{"compound": "Al–ligand bond cleavage in adsorbed Al(N(CH3)2)3F yielding surface-bound Al(N(CH3)2)2F and N(CH3)2 fragments on Al-terminated RuAl(100)", "method": "r2SCAN+rVV10//rev-vdW-DF2", "remark": "the same calculation in rev-vdW-DF2 missed its lab check", "ETS − EIS, with the adsorbed reactant as initial state [eV]": 0.60}
{"compound": "short-circuited metal-insulator-metal stack (metal: Au(111), insulator: wurtzite Al0.67Sc0.33N(0001))", "system": "tFE = 8 cation layers, ordered alloy (minority-cation zigzag chains), Au (fcc) strained to the FE, abrupt interfaces, single domain", "method": "r2SCAN+rVV10", "remark": "this method missed its lab check; an electrode reconstructed; includes any change in the interface's bonding", "n-type Schottky barrier for P away from the electrode relative to P toward it [eV]": 0.72, "electron barrier for polarization away from the electrode minus that for polarization toward it, with the difference scaled to a thick film [eV]": 0.78, "effective screening length λ_eff [Å]": 0.032}
{"compound": "gaseous GeH2(CF3)", "system": "name: dihydrido(trifluoromethyl)germanium", "method": "ωB97M-V//ωB97X-D3(BJ)", "energy change of the cation on relaxation from the neutral geometry [eV]": -0.96, "E(anion, optimized) − E(anion, neutral geometry) [eV]": -0.73}
{"compound": "amorphous InGaZnO4 (cooled at 270 K/ps)", "system": "In atom (with a share of the trapped electrons; neighbours O at 2.10, 2.16 and 2.25 Å; nearest metal In at 2.81 Å; 2.71 Å from the defect) at interstitial H (charge -1; as a hydroxyl; nearest metals Zn at 2.4 Å, Zn at 2.5 Å, In at 2.7 Å, In at 2.8 Å and Ga at 3.2 Å)", "method": "HSE06 ΔSCF on r2SCAN geometries", "remark": "not checked against measurements; a learned potential made the glass; metals trap two of the electrons, and in HSE06 such forms are almost never as stable as charge +1; without the cell's charged background, about 0.2 eV higher per unit of positive charge", "In 3d BE shift vs. mean In BE of the defect-free film [eV]": -0.63}
{"compound": "amorphous InGaO_x (In/Ga = 1/2)", "system": "In atom (neighbours O at 2.09, 2.12, 2.17, 2.22 and 2.31 Å; nearest metal Ga at 3.18 Å; 4.7 Å from the defect) at an O vacancy (charge +1; the missing O was bonded to 3 Ga; nearest metals Ga at 2.0 Å, Ga at 2.1 Å, Ga at 2.4 Å, Ga at 2.8 Å and Ga at 3.3 Å)", "method": "LAK on r2SCAN geometries", "remark": "a learned potential made the glass; this form is never the stable one in HSE06", "l = 0 component of the spin population in the atom's PAW augmentation sphere [electrons]": 0.004, "p spin population ρp inside the atom's PAW sphere [electrons]": 0.001, "d spin density integrated over the atom's PAW sphere [electrons]": 0.001}
{"compound": "diamond-cubic Ge", "space_group": "Fd-3m", "system": "Cl on Ge's site", "method": "r2SCAN with HSE06 band edges", "remark": "a further charge may be stable; this method missed its lab check", "most positive stable charge state [e]": 1, "lower limit of the stable charge states [e]": -1}
{"compound": "gaseous HfMe", "system": "name: methylhafnium", "method": "ωB97X-D3(BJ)", "Hf–C interatomic distance [Å]": 2.167}
{"compound": "baddeleyite (ZrO2)", "system": "O self-interstitial, charge +1, spin 1/2, about C1 symmetry, nucleus: O with 3 Zr at 2.06 to 2.15 Å and 1 O at 2.32 Å, 2.32 Å from the atom with the most spin", "method": "r2SCAN on HSE06 geometries", "remark": "this charge is never the stable one", "nuclear quadrupole coupling constant of ¹⁷O [MHz]": 1.09, "local spin population from Voronoi analysis [electrons]": 0.111}
{"compound": "interstitial nitrogen at the (221)[1-10] Σ9 symmetric tilt grain boundary of CsCl-type NiAl", "system": "area per solute atom of 0.74 nm²", "method": "PBEsol", "remark": "not checked against measurements", "segregation energy at the most stable site, relative to an interstitial site in bulk NiAl (negative = favourable) [eV]": -1.28}
{"compound": "hydroxylated (101) face of α-cristobalite SiO2 with 4.9 OH nm⁻² present as single silanols", "system": "band of the symmetric Ru-C stretch of CH bonded to two C and Ru (one mode per cell) at the reacting site after the step O-H* + RuCp2 → O-Ru(C5H5)* + CpH, in-plane cell area of 1.6 nm²", "method": "r2SCAN+rVV10", "remark": "the product may have lower forms; less sure, as it couples to atoms that were held", "weight of the assigned motion in the band [%]": 66}
{"compound": "gas-phase reaction WH6 + NH3 → WH5(NH2) + H2", "method": "ωB97M(2)//PBE0-D3(BJ)", "remark": "not checked against measurements", "heat of reaction at 298 K (ΔH, negative if exothermic) [kJ mol⁻¹]": -114.5}
{"compound": "CO2(ads) → CO(ads) + O(ads) on RhAl(110) with mixed Al/Rh termination", "method": "harmonic transition-state theory on RPBE//rev-vdW-DF2", "remark": "the reactant is unbound in this method, so this means little", "log10 of the forward rate constant in s⁻¹ at 200 °C": 9.7, "log10 of the forward rate constant in s⁻¹ at 300 °C": 10.4, "log10 of the forward rate constant in s⁻¹ at 400 °C": 10.8}
{"compound": "intermediate of the gas-phase ligand exchange MoF6 + Al(N(CH3)2)3 → Mo(N(CH3)2)F5 + Al(N(CH3)2)2F", "system": "singlet, with both the reactant and the product bonds", "method": "ωB97M-V//ωB97X-D3(BJ)", "remark": "not checked against measurements", "ΔH(298 K) relative to separated reactants [kJ mol⁻¹]": -146.8}
{"compound": "amorphous indium gallium zinc oxide with an atomic ratio of In:Ga:Zn = 1:3:6", "system": "O atom (bonded to 2 In and 2 Zn; 3.08 Å from the defect) at an O vacancy (charge +2; the missing O was bonded to 2 In, 1 Ga and 1 Zn; nearest metals In at 2.0 Å, Zn at 2.2 Å, Ga at 2.3 Å, In at 2.7 Å and Zn at 3.3 Å)", "method": "LAK on r2SCAN geometries", "remark": "such values missed their lab check; a learned potential made the glass; includes a lasting rearrangement of the glass", "C_Q(¹⁷O) [MHz]": -1.29}
{"compound": "isolated system of one neutral manganese atom and one neutral copper atom", "system": "state: lowest found, energy reference: free atoms", "method": "scalar-relativistic MP2", "remark": "not checked against measurements; less sure, as one determinant describes the pair poorly", "energy relative to the separated atoms at R = 0.3 Å [eV]": 5046.8, "energy relative to the separated atoms at R = 0.5 Å [eV]": 1171.2, "energy relative to the separated atoms at R = 1 Å [eV]": 75.94, "energy relative to the separated atoms at R = 1.1 Å [eV]": 46.69}
{"compound": "isolated system of one neutral zinc atom and one neutral lead atom", "system": "state: lowest found, energy reference: free atoms", "method": "scalar-relativistic r2SCAN", "remark": "not checked against measurements", "energy relative to the separated atoms at R = 0.8 Å [eV]": 530.1, "energy relative to the separated atoms at R = 0.9 Å [eV]": 329.7, "energy relative to the separated atoms at R = 1 Å [eV]": 208.3}
{"compound": "La2Rh2Cd", "space_group": "P4/mbm", "system": "r2SCAN structure", "method": "HSE06", "average Fermi velocity [×10⁵ m/s]": 4.37}
{"compound": "SiHCl3 adsorbed on Mo(111)", "method": "rev-vdW-DF2", "remark": "this method missed its lab check; some starts fell apart, so it may be short-lived", "adsorption energy E_ads (negative = bound) [eV]": -0.71, "formation energy relative to HCl(g), SiH4(g) and H2(g) [eV]": -3.13}
{"compound": "amorphous InZnO_x (In/Zn = 1/1)", "system": "Zn atom (neighbours O at 1.94, 1.99, 2.07 and 2.21 Å; H at 1.78 Å; nearest metal In at 3.05 Å; 1.78 Å from the defect) at interstitial H (charge 0; as H on metal; nearest metals Zn at 1.7 Å, Zn at 1.8 Å, In at 2.4 Å, Zn at 3.2 Å and In at 3.3 Å)", "method": "LAK on r2SCAN geometries", "remark": "a learned potential made the glass; the structure isn't a minimum in HSE06; this form is never the stable one in HSE06", "l = 0 component of the spin population in the atom's PAW augmentation sphere [electrons]": -0.009, "p spin population ρp inside the atom's PAW sphere [electrons]": 0.005, "d spin density integrated over the atom's PAW sphere [electrons]": 0.062}
{"compound": "bismuth at the coincidence interface joining Cu(111) to bcc Ta(110)", "system": "most stable site, solute coverage 1 per 0.78 nm², surface-cell ratio 14:10, rotation angle 10.2°, Ta strain 3.1% and -2.7%", "method": "r2SCAN", "remark": "an idealized interface, with no sites tried inside the Ta", "d_min(Bi-Cu) at the Bi solute [Å]": 2.62, "d_min(Bi-Ta) at the Bi solute [Å]": 2.82, "Bader charge of the Bi solute [e]": -0.19, "Voronoi volume of the Bi solute [Å3]": 15.2}
{"compound": "wurtzite CdSe", "space_group": "P6_3mc", "system": "Ru interstitial", "method": "r2SCAN+rVV10 with HSE06 band edges", "remark": "a lower state may be missing", "ZPL position for hole capture by a center of charge 0 [eV]": 1.40, "structural relaxation energy after a defect of charge 0 captures a hole [eV]": 0.37, "emission linewidth at room temperature for hole capture by the 0 charge state [eV]": 0.33}
{"compound": "short-circuited metal-insulator-metal stack (metal: Pt(111), insulator: wurtzite Al0.67Sc0.33N(0001))", "system": "8 cation planes thick, ordered alloy with zigzag chains of the rarer cation, fcc Pt strained to fit the film, abrupt single-domain model, with Al in place of all the outermost cations at its top interface, polarized away from the top interface", "method": "TASK on r2SCAN+rVV10 geometries", "remark": "not checked against measurements", "Φn(top interface) − Φn(stoichiometric top interface) [eV]": 0.11}
{"compound": "GaN (gallium nitride)", "system": "Cd substitutional on Ga, spin magnetic moments of 1 and 0 μB in charge states 0 and -1, respectively", "method": "r2SCAN", "remark": "this method missed its lab check", "(0/−) defect level above the top of the valence band [eV]": 0.23, "(0/−) defect level below the bottom of the conduction band [eV]": 2.13, "measured": "GaN (P63mc): defect level above the valence band = 550 meV, or 0.55 eV (for Cd, acceptor on Ga site, low concentration); GaN (wurtzite, P63mc): defect level above the valence band = 0.55 eV (for Cd, acceptor, Ga site)"}
{"compound": "nitrogen substituting for oxygen in amorphous indium gallium zinc oxide (In:Ga:Zn = 2:1:2)", "system": "charge +1, as N bonded to an O, with O bonded to Zn at 1.93 Å, Ga at 2.04 Å, and N bonded to Ga at 1.89 Å, Zn at 1.92 Å, Zn at 1.94 Å", "method": "r2SCAN", "remark": "a learned potential made the glass", "bond length d(O-N) [Å]": 1.574, "largest harmonic vibrational wavenumber with only the defect atoms free to move [cm⁻¹]": 766, "net Bader charge of that oxygen atom [e]": -0.91, "net Bader charge of that nitrogen atom [e]": -0.96}
{"compound": "reaction IrCl(CO)3(g) + 1/6 B2H6(g) → Ir(s) + 1/3 BCl3(g) + 3 CO(g) + 1/2 H2(g)", "method": "optB88-vdW//rev-vdW-DF2", "remark": "this method missed its lab check, putting depositions too far uphill", "reaction energy (electronic) [eV]": 1.49, "reaction free energy at 200 °C with each gas at 1 bar [eV]": -0.40, "reaction free energy at 300 °C with each gas at 1 bar [eV]": -0.74, "reaction free energy at 400 °C with each gas at 1 bar [eV]": -1.09}
{"compound": "an isolated pair of neutral S and Sn atoms", "system": "lowest electronic state found, head-on collision, by centre-of-mass energy", "method": "scalar-relativistic LDA", "remark": "not checked against measurements", "distance of closest approach at 1 eV [Å]": 1.669, "distance of closest approach at 3 eV [Å]": 1.624, "distance of closest approach at 10 eV [Å]": 1.507, "distance of closest approach at 30 eV [Å]": 1.319, "distance of closest approach at 100 eV [Å]": 1.045, "distance of closest approach at 300 eV [Å]": 0.805}
{"compound": "tetragonal ZrO2:Ce (P42/nmc, Ce at 6.25% of cations)", "system": "lattice-matched to the polar phase's (001) plane under -3% biaxial strain, own minimum-energy orientation, cation disorder from a single Zr30Ce2O64 SQS", "method": "r2SCAN", "remark": "the same calculation in r2SCAN+rVV10 missed its lab check", "mean static relative permittivity at constant strain": 43.5, "out-of-plane static dielectric constant at fixed strain, with the fourfold axis along the film normal": 18.7, "lowest principal static dielectric constant at constant strain": 18.7, "middle principal static relative permittivity at fixed strain": 49.1, "highest principal static relative permittivity at constant strain": 62.8}
{"compound": "trisilylamine adsorbed on Si0.5Ge0.5(100)-(2×1), with one Cl on each dimer atom", "system": "0.82 intact molecules per nm²", "method": "r2SCAN+rVV10", "remark": "not checked against measurements; one random arrangement of the alloy; at best metastable, as a reacted form is lower in r2SCAN+rVV10", "adsorption energy (negative if bound) [eV]": -0.34}
{"compound": "wurtzite GaN with Be on 16.7% of the cation sites and Zr on 16.7% of the cation sites", "system": "stress-free, one quasi-random Ga32Be8Zr8N48 cell", "method": "r2SCAN+rVV10", "remark": "not checked against measurements", "a-axis lattice constant [Å]": 3.207, "lattice constant c [Å]": 5.080}
{"compound": "single Ni atom on free-standing monolayer 1H-WSe2 with one Se of the top layer substituted by O", "method": "RPBE on r2SCAN+rVV10 geometries", "remark": "not checked against measurements", "through-sheet diffusion barrier from above, starting at the landing site [eV]": 2.23, "out-of-plane diffusion barrier across the sheet from the bottom side, from the landing site [eV]": 2.64}
{"compound": "CuAl2 intermetallic", "space_group": "I4/mcm", "system": "(112)-oriented surface, outer planes as cut: Al2Cu2/Al/Al/Al2Cu2 at depths of 0.0/0.7/1.4/2.1 Å, axes: 6.0 × 6.0 × 4.9 Å", "method": "RPBE//rev-vdW-DF2", "remark": "not checked against measurements", "work function φ [eV]": 4.4}
{"compound": "gas-phase dissociative ionization e⁻ + InCl2(OtBu) → InCl(OtBu)⁺ + Cl + 2 e⁻", "method": "ωB97M-V//ωB97X-D3(BJ)", "remark": "not checked against measurements", "thermodynamic threshold (T = 0 K) [eV]": 11.16}